Formula & Symmetry & Case & Method & Remark & Result & lab value \\
\hline
InBNAs & R3m & - & HSE & - & average DOS within approximately ±0.2 eV of the Fermi level 0.145 states/eV per atom & - \\
La$_{3}$PdAl$_{3}$Si$_{2}$ & P$\bar{6}$2m & - & r²SCAN & - & formation enthalpy -0.73 eV/atom & - \\
magnesium aluminium oxide spinel & - & (110)-plane biaxial strain: -3% & HSE & - & calculated VBM–CBM gap 7.37 eV & - \\
Ti6Ga2N & P-3m1 & - & PET-OMat-S (machine-learned potential) & - & Hill-averaged shear modulus G$_{H}$ 69.30 GPa; Hill-averaged Young's modulus 177.0 GPa; elastic stiffness coefficient c$_{11}$ 224.4 GPa; elastic stiffness coefficient c$_{12}$ 92.82 GPa; elastic stiffness coefficient c$_{13}$ 77.67 GPa; elastic stiffness coefficient c$_{33}$ 245.5 GPa & - \\
ordered GaAs$_{0.2}$Sb$_{0.8}$ & I$\bar{4}$m2 & - & vdW-DF3-opt1 & - & calculated VBM–CBM gap 0.00 eV & GaAs0.2Sb0.8 (alloy, F-43m): band gap 0.68 eV (polycrystal, 300 K, optical) \\
In$_{2}$Al$_{2}$N$_{3}$As & Cmm2 & under an applied pressure of 1.5 GPa & r²SCAN & - & wavenumber of the lowest-lying optical phonon at the Brillouin zone centre (negative if imaginary) 90.97 cm-1 & - \\
Li$_{2}$BaGeO$_{4}$ & I$\bar{4}$2m & - & rigid-ion Morse (force field) & without LO-TO splitting & ω$_{max}$(Γ) 817 cm-1 & - \\
Sr2InNbO6 & Fm-3m & - & r²SCAN & without LO-TO splitting & ω$_{max}$(Γ) 859 cm-1 & - \\
InK2RbCl4 & P2/m, monoclinic & (001) biaxial strain, ε = +0.75% & mBJ & - & calculated VBM–CBM gap 4.48 eV & - \\
Ta$_{2}$CuCS$_{2}$ & P3m1 & - & GGA-PBEsol & without LO-TO splitting & ω$_{max}$(Γ) 667 cm-1 & - \\
Sc$_{2}$CoAg & P4/mmm & under an applied pressure of 6 GPa & HSE & - & average DOS within approximately ±0.2 eV of the Fermi level 0.519 states/eV per atom; degree of spin polarisation around E$_{F}$ 10.05 %; largest local magnetic moment (spin contribution) 1.643 μB & - \\
PdHgF6 & R-3 & - & PET-OMat-S (machine-learned potential) & - & Hill-averaged shear modulus G$_{H}$ 10.45 GPa; Hill-averaged Young's modulus 27.16 GPa; elastic stiffness coefficient c$_{11}$ 32.10 GPa; elastic stiffness coefficient c$_{12}$ 9.06 GPa; elastic stiffness coefficient c$_{13}$ 22.47 GPa; elastic stiffness coefficient c$_{33}$ 49.26 GPa & - \\
AsSCl & P2$_{1}$/m & - & r2SCAN+D4 & - & hole eff. mass (directional harmonic avg.) 1.237 mₑ & - \\
CuZn$_{2}$GaTe$_{4}$ & I$\bar{4}$2m & +1.6% biaxial strain in (100), no Poisson relaxation & MACE-MPA-0 (machine-learned potential) & without LO-TO splitting & ω$_{max}$(Γ) 176 cm-1 & - \\
MgGa$_{2}$Si$_{2}$ & I4/mmm & cell parameters taken from MgGa$_{2}$Al$_{2}$ & r²SCAN & - & average nearest-neighbor distance 2.644 angstrom; mean Si-site bond distance (CN = 8) 2.728 angstrom & - \\
Hf$_{2}$NbRh$_{6}$Zn$_{3}$ & Immm & - & PET-OMat-S (machine-learned potential) & - & Hill-averaged shear modulus G$_{H}$ 55.56 GPa; Hill-averaged Young's modulus 151.5 GPa; highest Γ-point phonon frequency of the simulation cell 212.4 cm-1; Poisson's ratio ν$_{H}$ in the Hill approximation 0.363; longitudinal acoustic velocity (polycrystalline average) 4.763 km/s; S-wave velocity of the polycrystalline material 2.206 km/s & - \\
SnCSi & Imm2 & (001)-plane biaxial strain: +2.4% & GGA-PBEsol & - & average DOS within approximately ±0.2 eV of the Fermi level 0.194 states/eV per atom; E$_{strain}$ 10.30 meV/atom; ⟨σ$_{∥}$⟩ (tension positive) 3.968 GPa & - \\
Ta$_{2}$WPtSe$_{8}$ & P3m1 & - & HSE & - & calculated VBM–CBM gap 0.00 eV & - \\
Ti$_{2}$RhPtGa$_{2}$ & P$\bar{6}$m2 & - & BLYP & - & average DOS within approximately ±0.2 eV of the Fermi level 0.653 states/eV per atom & - \\
Pd9Mg2Cd & P-3m1 & - & r²SCAN & - & atomic volume 15.4 A^3/atom & - \\
SnGe$_{2}$Si$_{6}$C & Cm & - & r²SCAN & - & density 3.734 g/cc; average nearest-neighbor distance 2.232 angstrom; lattice parameter a 12.65 angstrom; b-axis length 3.822 angstrom; unit cell dimension c 9.364 angstrom; conventional unit-cell parameter β 119.2 ° & - \\
In$_{4}$Al$_{2}$PSb$_{5}$ & P3m1 & - & PET-OMat-S (machine-learned potential) & - & atomic volume 32.6 A^3/atom & - \\
α-PbO2-type SnO2 & Pbcn & +2.4% biaxial strain in the (001) plane & r²SCAN & - & wavenumber of the lowest-lying optical phonon at the Brillouin zone centre (negative if imaginary) 143.2 cm-1; average electronic part of the relative permittivity 4.325; static refractive index n(0) averaged over directions 2.080 & unstrained SnO2 (P42/mnm): refractive index 2.09 (at 589 nm); unstrained SnO2 (rutile, P42/mnm): electronic permittivity 4 \\
bismuth orthotantalate (BiTaO$_{4}$) & Cm & - & HSE & - & calculated VBM–CBM gap 4.24 eV & BiTaO4 (phase not stated): band gap 2.7 eV \\